1. PbB2Se4 (100) surface in I422, 3.7 Å slab: r²SCAN surface energy 0.32 J/m2
2. AcHO2 (100) surface in P2_1, 12.7 Å slab: HSE calculated smallest direct gap 4.562 eV
3. TaAsTe (100) surface in Immm, 7.1 Å slab: HSE density of states within about 0.2 eV of the Fermi level 0.500 states/eV per atom
4. MnCu4Se4 in I-42m: HISS largest spin moment on one atom 4.243 μB
5. Sn2HfSiO8 in Immm: r2SCAN+D3(BJ) calculated band gap 2.92 eV
6. NaBeP in P63/mmc, (11-20) surface, 3.7 Å film: PET-MAD-S 1.6 (machine-learned potential) surface energy 0.90 J/m2
7. In3CuP2Te2 in P-4m2, Ge_P, 1 out of 8: GGA-PBEsol calculated gap between filled and empty levels 0.000 eV
8. Bi4GaIn3 in P-43m, Al_Ga, 1 out of 4: r2SCAN+SOC (remark: doubtful: it includes the strain energy of another functional's geometry) substitution energy 0.07 eV
9. PtTa2Te6 in C2/m: HSE density of states within about 0.4 eV of the Fermi level 0.188 states/eV per atom
10. Sn2Ag4SrBaS4Se4 in P2: HSE calculated band gap 1.07 eV
11. Nb2CuO6, (100)-oriented film, thickness t ≈ 11 Å (ordered-cell indices), S substitution at the outermost O sites: GGA-PBEsol density of states within about 0.2 eV of the Fermi level 0.294 states/eV per atom, spin polarisation near the Fermi level -14.85 %, largest spin moment on one atom 0.542 μB
12. AlFe2Ge in Pm-3m: r2SCAN+rVV10 density of states within about 0.4 eV of the Fermi level 0.868 states/eV per atom
13. V2TaN in C2/m: r²SCAN lattice constant a 7.966 Å, lattice constant b 4.403 Å, lattice constant c 2.840 Å, density 9.957 g/cm³, mean distance to the nearest neighbour 2.015 Å, β of the conventional cell 96.32 °
14. CuAgLa2 (110) surface in P4/mmm, 13.1 Å slab: r2SCAN+SOC density of states within about 0.2 eV of the Fermi level 0.950 states/eV per atom
15. Sc6GeS5 in C2/m: r²SCAN lattice constant a 6.446 Å, lattice constant b 11.18 Å, lattice constant c 6.453 Å, density 3.808 g/cm³, mean distance to the nearest neighbour 2.629 Å, β of the conventional cell 109.4 °
16. HfSbTe in Immm, (100) surface, 7.7 Å film: SevenNet-0 (machine-learned potential) surface energy 0.91 J/m2
17. LaCrF6 in Fm-3m, (001) surface, 4.2 Å film: PBEsol+U largest spin moment on one atom 2.796 μB
18. Sc2PBi in P63/mmc, As substituting for Bi, 1 in 8: r²SCAN density of states within about 0.4 eV of the Fermi level 0.372 states/eV per atom
19. Au3LaGe in P1, Al_Ge, 1 out of 7: GGA-PBEsol lattice constant a 4.997 Å, lattice constant b 4.974 Å, lattice constant c 5.148 Å, mean distance from the doped site to its 5 nearest neighbours 2.597 Å, change in volume per atom -0.899 %
20. Ti6Al2P in P-62m, neutral Ti vacancy (13-fold site), 54-atom cell: MS0 density of states within about 0.4 eV of the Fermi level 0.865 states/eV per atom
21. CuFe2Zr3 (101) surface in P4/mmm, 8.9 Å slab: GGA-PBEsol surface energy 2.31 J/m2
22. Pd3RuSi3Ge in Pm: HSE calculated band gap 0.00 eV
23. Hf2NbWC4 in C2/m, (010) surface, 6.3 Å film: GGA-PBEsol density of states within about 0.2 eV of the Fermi level 0.439 states/eV per atom
24. Pt5Co4 in I4/mmm, Au_Pt (next to 8 Co and 4 Pt), 1 out of 15: r²SCAN (remark: doubtful) net spin moment of the cell 29.25 μB
25. CrYLaN4 (110) surface in P2_1/m, 7.6 Å slab: GGA-PBEsol surface energy 1.15 J/m2
26. Ge3Bi2S6 in R3m, Bi_i^{0}, 33-atom cell, μ_i = μ_i(pure element): HSE (remark: doubtful: it includes the strain energy of another functional's geometry) defect formation energy 0.82 eV
27. MoTaS2Te2 in Pm: r2SCAN+rVV10 lattice constant a 5.929 Å, lattice constant b 3.426 Å, lattice constant c 13.54 Å
28. Al6N5P in P31m, N_Al^{0} (site 2 of 3), 36-atom cell, μ_i = μ_i(pure element): r2SCAN+D4 (remark: doubtful: it includes the strain energy of another functional's geometry) defect formation energy 10.23 eV
29. BeSe8 in P1, near configuration: r2SCAN+D3(BJ) calculated widest gap near the Fermi level 0.316 eV, calculated gap between filled and empty levels 0.316 eV
30. NiRh3B2 (100) surface in C2/m, 10.9 Å slab: GGA-PBEsol work function 4.91 eV
31. Ag4CoSc5 in P4/mmm: PBEsol+DMFT largest lasting moment of a d shell in the paramagnet 0.410 μB, largest instantaneous moment of a d shell 1.479 μB, mass enhancement of the quasiparticles 1.137
32. Li2KF3 (100) surface in I4/mmm, 7.5 Å slab: GGA-PBEsol surface energy 0.42 J/m2